Calculated properties

| Formula | Space group | Theory | Remark | Formation energy [eV per atom] |
|---|---|---|---|---|
| CaLa4Ag5 | P4/mmm, no. 123 | BLYP | doubtful: it includes the strain energy of another functional's geometry | -0.33 |